DFT results

HfZrO4 (space group Pc), W on Hf's site next to interstitial H, polar orthorhombic phase, Hf and Zr in alternate (001) planes, charge -1, C1 symmetry | PBEsol at r2SCAN's lattice | H–W bond length at the defect 1.721 Å